TiIrCuAl6 (space group P4mm)
functional: r2SCAN
cell length a: 4.228 Å
unit cell dimension c: 8.762 Å

CsHf2Br9 (space group P2/c), Se substituting for Br (site 2 of 5), 1 in 36
functional: HSE06
cell length a: 10.71 Å
unit-cell parameter b: 7.403 Å
unit cell dimension c: 13.49 Å
mean nearest-neighbor distance d_NN of the dopant site: 2.560 Å
lattice volume change on a per-atom basis: 1.872 %

monoclinic MnLi2TeO6 (space group C2)
functional: r2SCAN
cell length a: 5.142 Å
unit-cell parameter b: 8.566 Å
unit cell dimension c: 5.251 Å

tetragonal Ti2C (space group I4_1/amd)
functional: PBEsol
cell length a: 6.051 Å
unit cell dimension c: 8.534 Å

tetragonal CuNiTi4 (space group P4/mmm)
functional: r2SCAN
cell length a: 2.958 Å
unit cell dimension c: 10.17 Å
calculated density: 5.856 g/cm3
average nearest-neighbour interatomic distance: 2.645 Å
mean bond length at the Cu site for 12-fold coordination: 2.780 Å

orthorhombic PdRaO2 (space group Cmcm), Se on the O site (Se_{O}), 1 in 16
functional: HSE06
cell length a: 6.082 Å
unit-cell parameter b: 9.447 Å
unit cell dimension c: 5.417 Å
mean distance between the dopant and its 2 nearest neighbours: 2.444 Å
lattice volume change on a per-atom basis: 4.050 %

Bi2O2Se (space group I4/mmm), As substituting for Bi, 1 in 18
functional: HSE06
cell length a: 3.861 Å
unit cell dimension c: 12.41 Å
mean distance between the dopant and its 4 nearest neighbours: 1.936 Å
lattice volume change on a per-atom basis: 0.563 %

monoclinic Ta2LuLaO8 (space group P2), Hf on the Ta site (Hf_{Ta}) (site 2 of 2), 1 in 4
functional: r2SCAN
cell length a: 5.198 Å
unit-cell parameter b: 5.600 Å
unit cell dimension c: 5.391 Å
mean distance between the dopant and its 6 nearest neighbours: 2.078 Å
lattice volume change on a per-atom basis: 0.407 %